wurtzite GaN (P63mc), interstitial Mo, net spin 0 μB at charge +4 and 1 μB at charge +3, in a metastable form at charge +3
functional: HISS
remark: a lower electronic state was found; an unsure charge correction; such barriers missed their lab check, and real ones can be far lower
Marcus barrier height for electron trapping at the defect with charge +4: 0.50 eV
classical activation energy for hole capture at charge +3, from the CC diagram: 0.00 eV
non-radiative hole-capture barrier by Marcus theory, starting from charge state +3: 0.00 eV

diamond (carbon), point defect Hf_{C}, total magnetic moment 1 μB for q = +1 and 0 μB for q = 0
functional: r²SCAN
remark: the carrier changes its orbital on the way; such barriers missed their lab check, and real ones can be far lower
non-radiative hole-capture barrier by Marcus theory, starting from charge state 0: 0.01 eV

monoclinic gallium sesquioxide, point defect Hg_{Ga}, gallium site having 6 oxygen neighbours, mean distance 2.00 Å, excess of spin-up over spin-down worth 1 μB at charge 0 and 0 μB at charge -1
functional: DD-r2SCAN
remark: the host also self-traps holes; such barriers missed their lab check, and real ones can be far lower
non-radiative hole-capture barrier by Marcus theory, starting from charge state -1: 0.32 eV

indium gallium zinc oxide (InGaZnO4) (P2/m, monoclinic), point defect V_{In}, with an ordered cation distribution, In sublattice site surrounded by 6 O at 2.19 Å on average, net spin moment 1 μB when the charge is 0 and 2 μB when it is -1, in a metastable geometry when it is 0
functional: HISS
remark: may be a broken-symmetry spin state; one charge is never the lowest (negative U); other motions may carry the capture; such barriers missed their lab check, and real ones can be far lower
Marcus barrier height for electron trapping at the defect with charge 0: 0.32 eV

elemental silicon (Si), point defect Nb_{i}, total magnetic moment 2 μB for q = +1 and 1 μB for q = 0
functional: HISS
remark: such barriers missed their lab check, and real ones can be far lower
Marcus barrier height for electron trapping at the defect with charge +1: 0.64 eV
non-radiative hole-capture barrier by Marcus theory, starting from charge state 0: 1.59 eV

hafnium zirconate (HfZrO4) (Pc, monoclinic), point defect Mg_{Hf}, total magnetic moment 1 μB for q = -1 and 0 μB for q = -2
functional: DD-r2SCAN
remark: one charge is never the lowest (negative U); from an extrapolated curve; such barriers missed their lab check, and real ones can be far lower
Marcus barrier height for electron trapping at the defect with charge -1: 2.01 eV

monoclinic zirconium(IV) oxide (P21/c, monoclinic), point defect S_{O}, oxygen site having 3 zirconium neighbours, mean distance 2.09 Å, excess of spin-up over spin-down worth 0 μB at charge +2 and 1 μB at charge +1
functional: r²SCAN
remark: it has rearranged away from the named sites; one charge is never the lowest (negative U); the carrier changes its orbital on the way; such barriers missed their lab check, and real ones can be far lower
Marcus barrier height for electron trapping at the defect with charge +2: 0.02 eV

indium monophosphide (InP), point defect Si_{P}, total magnetic moment 1 μB for q = 0 and 0 μB for q = -1
functional: r²SCAN
remark: depends on the cell's size; such barriers missed their lab check, and real ones can be far lower
non-radiative hole-capture barrier by Marcus theory, starting from charge state -1: 0.01 eV

beta-trisilicon tetranitride, V_{N}-V_{Si} pair, N site in a shell of 3 Si, mean radius 1.73 Å, charge states 0 and -1 with net moments of 1 μB and 0 μB respectively, the -1 state being metastable
functional: HISS
remark: such barriers missed their lab check, and real ones can be far lower
non-radiative hole-capture barrier by Marcus theory, starting from charge state -1: 0.36 eV

aluminium nitride (AlN), point defect Si_{N}, μ_tot(q = +5) = 0 μB, μ_tot(q = +4) = 1 μB, q = +4 in a metastable atomic configuration
functional: HSE
remark: the same atoms are lower as another defect; it has rearranged away from the named sites; one charge is never the lowest (negative U); an unsure charge correction; other motions may carry the capture; the carrier changes its orbital on the way; one vibration describes it poorly; such barriers missed their lab check, and real ones can be far lower
Marcus barrier height for electron trapping at the defect with charge +5: 0.44 eV

zinc monoxide (ZnO), V_{O}-V_{O} pair, total magnetic moment 1 μB for q = +1 and 0 μB for q = 0
functional: DD-r2SCAN
remark: one charge is never the lowest (negative U); the pair isn't bound at some charges; such barriers missed their lab check, and real ones can be far lower
Marcus barrier height for electron trapping at the defect with charge +1: 0.01 eV
non-radiative hole-capture barrier by Marcus theory, starting from charge state 0: 0.29 eV

monoclinic HfO2 (P21/c), N on O's site next to interstitial H, on the O site with 3 Hf neighbours at a mean 2.08 Å, net spin 0 μB at charge +2 and 1 μB at charge +1
functional: DD-r2SCAN
remark: a lower electronic state was found; one charge is never the lowest (negative U); the carrier changes its orbital on the way; one vibration describes it poorly; such barriers missed their lab check, and real ones can be far lower
Marcus barrier height for electron trapping at the defect with charge +2: 0.06 eV

diamond-cubic Ge (Fd-3m), C on Ge's site next to a vacancy of Ge, net spin 1 μB at charge -1 and 2 μB at charge -2
functional: HSE
remark: the spin is unsure; other motions may carry the capture; depends on the cell's size; such barriers missed their lab check, and real ones can be far lower
non-radiative hole-capture barrier by Marcus theory, starting from charge state -2: 0.35 eV

rutile (titanium(IV) oxide), point defect Ag_{Ti}, total magnetic moment 0 μB for q = +1 and 1 μB for q = 0
functional: HSE
remark: the same atoms are lower as another defect; depends on the cell's size; such barriers missed their lab check, and real ones can be far lower
Marcus barrier height for electron trapping at the defect with charge +1: 1.02 eV

hexagonal La2O3 (P-3m1), Mn on La's site, net spin 3 μB at charge +1 and 4 μB at charge 0, in a metastable form at charge 0
functional: DD-r2SCAN
remark: one charge is never the lowest (negative U); such barriers missed their lab check, and real ones can be far lower
Marcus barrier height for electron trapping at the defect with charge +1: 0.94 eV

α-aluminum(III) oxide, point defect Ru_{Al}, total magnetic moment 2 μB for q = +1 and 1 μB for q = 0
functional: DD-r2SCAN
remark: such barriers missed their lab check, and real ones can be far lower
non-radiative hole-capture barrier by Marcus theory, starting from charge state 0: 1.51 eV

4H-carborundum, point defect Ag_{i}, μ_tot(q = +2) = 1 μB, μ_tot(q = +1) = 0 μB, q = +1 in a metastable atomic configuration
functional: HSE
remark: such barriers missed their lab check, and real ones can be far lower
non-radiative hole-capture barrier by Marcus theory, starting from charge state +1: 0.06 eV

α-quartz silicon(IV) oxide, point defect Hg_{Si}, total magnetic moment 1 μB for q = +1 and 0 μB for q = 0
functional: DD-r2SCAN
remark: it has rearranged away from the named sites; the same atoms are lower as another defect; such barriers missed their lab check, and real ones can be far lower
non-radiative hole-capture barrier by Marcus theory, starting from charge state 0: 0.23 eV

hafnon (hafnium(IV) silicate), point defect V_{Hf}, total magnetic moment 1 μB for q = -3 and 0 μB for q = -4
functional: DD-r2SCAN
remark: one charge is never the lowest (negative U); the carrier changes its orbital on the way; such barriers missed their lab check, and real ones can be far lower
non-radiative hole-capture barrier by Marcus theory, starting from charge state -4: 0.28 eV

gallium monoarsenide (GaAs), point defect Ir_{i}, total magnetic moment 1 μB for q = 0 and 0 μB for q = -1
functional: HSE
remark: other motions may carry the capture; the carrier changes its orbital on the way; such barriers missed their lab check, and real ones can be far lower
non-radiative hole-capture barrier by Marcus theory, starting from charge state -1: 0.70 eV